Simulation summary

At the r2SCAN level, the sodium titanium fluoride NaTiF4 (space group Pbcn, no. 60) shows a cathode specific energy vs. Na metal of 540 Wh/kg.